formula	symmetry	case	theory	relative energy taking the Imm2 atomic ordering with 40% unlike-species pairs as zero [meV atom⁻¹]
ordered Cd0.8Zn0.2Se0.6S0.2Te0.2	C2	Imm2 ordering, 20% unlike pairs	SevenNet-l3i5 (machine-learned potential)	0.233
BeHgZn3Se5	C2	Imm2 ordering, 20% unlike pairs	r2SCAN	-1.551